First-principles data

V12Sn3P [Pmmm] was studied in DFT (r2SCAN), where its E_f equals -0.23 eV atom⁻¹.

Within DFT (r2SCAN), CaHfCu4Al2 [P-6m2] is found to have an E_f of -0.28 eV atom⁻¹.